Simulation summary

Ti(CH3)Cl* on Si-terminated TiSi2(021) (C49 phase, cell with a < c < b)
functional: optB88-vdW//rev-vdW-DF2
remark: the same calculation in rev-vdW-DF2 missed its lab check
formation energy (against Ti(s), CH4(g), HCl(g) and H2(g)): -2.15 eV

O_i defect in amorphous In-Ga oxide, cation ratio In:Ga = 3:1, at a site where it rests at charge 0 as a peroxide ion, with O bonded to In at 2.18 Å, In at 2.20 Å, In at 2.37 Å, and O bonded to Ga at 2.14 Å, In at 2.19 Å, Fermi level at the conduction band minimum, against ½O2
functional: HSE06 (relaxed in HSE06)
remark: a learned potential made the glass; not checked against measurements, and a related check on crystals missed; one site in one model
formation energy (charge 0): 1.02 eV
formation energy (charge -1): 1.28 eV

O-O dimer formed by self-trapped holes (peroxide, defect charge +2) in a-InGaZnO4, average for sites at the top of the valence band, Fermi energy at the bottom of the conduction band, relative to the film without the defect
functional: DD-PBE0
remark: a learned potential made the glass; not checked against measurements, and a related check on crystals missed
formation energy (charge +2): 4.20 eV

O at an interstitial site in amorphous In-Ga-Zn oxide (In:Ga:Zn = 5:1:3 at. ratio), at a site where it rests at charge 0 as a peroxide ion, with O bonded to Zn at 2.02 Å, Zn at 2.03 Å, In at 2.40 Å, and O bonded to In at 2.13 Å, In at 2.14 Å, Fermi level at the conduction band minimum, against ½O2
functional: r²SCAN
remark: a learned potential made the glass; not checked against measurements, and a related check on crystals missed; a single hole may be bound too weakly; one site in one model; includes a lasting rearrangement of the glass
formation energy (charge -1): 0.29 eV